Within r2SCAN, Sr2Au5Al5 (Amm2, #38) is found to have a stiffness matrix element C44 of 38.5 GPa, a stiffness matrix element C55 of 47.5 GPa and a stiffness matrix element C66 of 38.1 GPa.
DyErCu2O2Se2 (P4mm) was studied in r2SCAN, where its mean atomic volume equals 16.1 Å3/atom.
Within r2SCAN+rVV10, Fr2LiSbBr6 (Fm-3m, #225) is found to have an energy offset between the first and second valence bands of 0.67 eV.
Within r2SCAN, HfP2 (P4/nmm) is found to have an average Bader volume of Hf of 12.3 Å3 and an average Bader volume of P of 18.5 Å3.
Within r2SCAN, Mn3Fe (Pmmm, #47) is found to have a total magnetic moment per atom of 1.39 μB per atom.
ScNiZn3 (Pm-3m, #221) was studied in r2SCAN, where its optical absorption per unit volume of a small spherical particle in water between 400 and 700 nm equals 22 μm²/μm³ and its optical absorption per unit volume of a small spherical particle in water between 700 and 1350 nm equals 4.4 μm²/μm³.
Within r2SCAN, RhPd3 (Pm-3m, #221) is found to have an optical absorption per unit volume of a small spherical particle in water between 400 and 700 nm of 12 μm²/μm³ and an optical absorption per unit volume of a small spherical particle in water between 700 and 1350 nm of 2.7 μm²/μm³.
Ba2Pd6InP (R-3m, #166) was studied in r2SCAN, where its formation energy per atom equals -0.73 eV atom⁻¹.
Within r2SCAN, GeTa3S6 (P6_3/mcm, #193) is found to have a modulus of rigidity of 53.0 GPa, an elastic modulus of 128 GPa, a Poisson ratio (ν) of 0.21, a D_calc of 6.81 g/cm³, a bulk modulus B of 69.9 GPa and a universal anisotropy factor AU of 0.75.
Within r2SCAN, La4CuAu3 (Pmm2, #25) is found to have a shortest Cu–Au bond length of 2.97 angstrom, a distance between nearest gold atoms of 3.11 angstrom, a shortest La–Cu bond length of 3.11 angstrom and a shortest La–Au bond length of 3.14 angstrom.
WMo3 (R-3m, #166) was studied in r2SCAN, where its W 5d projected DOS at the Fermi level (states/eV per W atom) equals 0.37 and its Mo 4d projected DOS at the Fermi level (states/eV per Mo atom) equals 0.46.
C16H12Cl4CuN2O5 (P-1, #2) was studied in r2SCAN+rVV10, where its mean atomic volume equals 11.2 Å3/atom.
Within r2SCAN, Y2Ru2Al (C2/c, #15) is found to have an imaginary part of the interband dielectric function at 3 eV of 16 and an imaginary part of the interband dielectric function at 5 eV of 6.6.
Sr2Ag4Zn3Ga (P-4m2, #115) was studied in r2SCAN, where its density of states at the Fermi level equals 0.41 per eV per atom.
Within r2SCAN, ReAl12 (Im-3) is found to have a principal EFG component Vzz at the Re site of 0.00 ×10²¹ V/m², a principal EFG component Vzz at the Al site of -1.59 ×10²¹ V/m², an Al-site field-gradient asymmetry parameter of 0.83, an absolute value of eQV_zz/h at the aluminum nucleus of 5.62 MHz and a highest Al NQR frequency of 1.53 MHz.
VCoNi2 (P4/mmm) was studied in r2SCAN, where its Curie transition temperature equals 402 K, its mean-field ordering temperature equals 552 K, its paramagnetic Curie temperature θp equals -900 K and its magnon band width equals 620 meV.